## ZrSi<sub>2</sub>C<sub>3</sub> (I-4m2, no. 119)
r2SCAN meta-GGA results
remark: doubtful
hole effective mass m<sub>h</sub>* harmonically averaged over directions: 0.624 m₀

## B1 NbC
r2SCAN+rVV10 results
near-Fermi-level density of states (DOS, window half-width ≈ 0.4 eV): 0.349 states/eV per atom